Sr$_{2}$YNi$_{2}$AlO$_{7}$ [Ima2]; r2SCAN+U and HSE06; frequency of the strongest IR mode: 336 cm-1; absolute infrared intensity of the most intense band: 958 km/mol; total integrated IR intensity: 8299 km/mol; largest ω$_{LO}$ among the polar modes: 889 cm-1
La$_{3}$InS$_{6}$ [Cmc2$_{1}$]; r2SCAN+rVV10 and r2SCAN; frequency of the strongest IR mode: 188 cm-1; absolute infrared intensity of the most intense band: 646 km/mol; total integrated IR intensity: 4696 km/mol; largest ω$_{LO}$ among the polar modes: 349 cm-1